compound	case	method	result
GaN(10-10) with each surface Ga terminated by one F and each surface N by one H	etch step *NH + HCl(g) → Cl (on 1 Ga) + *NH-H (HCl splitting its H-Cl bond), simulation box with 0.99 nm² in-plane area	r²SCAN+rVV10	N-H distance at the transition state (a bond that the reaction forms) 1.22 Å; scissile Cl–H bond length in the transition structure 1.60 Å; lower limit of the transition-state imaginary vibrational frequency 481 1/cm
low-cristobalite SiO2(101) carrying 4.9 single (Q³) SiOH groups per 100 Å²	reaction O-SiH(NMe2)2* + NH2 → O-SiH(NMe2)(NMeCH2)* + NH3 (hydrogen abstraction by a radical; following O-H* + SiH(NMe2)3 → O-SiH(NMe2)2* + HNMe2; the grafted Si is bonded to one O of the surface), simulation box cross-sectional area: 1.63 nm2	r²SCAN+rVV10	TS bond length of the new N-H bond 1.48 Å; TS bond length of the scissile C-H bond 1.21 Å; lower limit of the transition-state imaginary vibrational frequency 457 1/cm
clean (110) facet of Mo	reaction FC6H4NH2 → C6H5FN* + H* (by N-H scission), 1.12 nm² of surface per supercell	r²SCAN+rVV10	d_TS(N–H) of the bond cleaved in the reaction 1.41 Å; lower limit of the transition-state imaginary frequency 1376 1/cm; zero-point energy correction to the transition-state energy relative to the separated reactants -0.29 eV
bare AlN(10-10)	etch step *NH2 + *NH → *N + NH3(g) (NH3 forming from NH2 and a neighbouring NH; once the site has reacted with 3 HF), 0.93 nm² cell	r²SCAN+rVV10	N-H separation at the saddle point (bond formed in the reaction) 1.28 Å; r(N-H) at the TS, bond broken 1.57 Å; N-Al distance at the transition state, a bond that the reaction breaks, shorter of two 2.01 Å; r‡(N-Al), longer of two cleaved bonds 2.30 Å; lower limit of the imaginary vibrational frequency at the transition state 1292 1/cm